Within B3LYP-D4/C-PCM, the first transition state in the aqueous cleavage of the Ge-Ge bond of Ge(GeH3)2(OH)-GeH3 (a cluster model of germanium) by HF with H3O⁺ (3 further explicit waters, etchant at 1 mol/L, its parts already together, associative path; at this point: Ge-F forms and H transfer) (remark: a structure keeps a stray imaginary mode) is found to have a Ge–Ge distance to the leaving group of 2.443 Å, an absolute value of the imaginary frequency of 75 cm-1, an internuclear distance of the nascent Ge–F bond of 2.352 Å and an entering group–reaction centre–leaving group angle of 84 °. Within B3LYP-D4/C-PCM, the first intermediate in the aqueous cleavage of the Ge-Ge bond of Ge(OH)2F-GeH3 (a cluster model of germanium) by HF (3 further explicit waters, etchant at 1 mol/L, associative path; at this point: adduct) is found to have a Ge–Ge distance to the leaving group of 2.441 Å.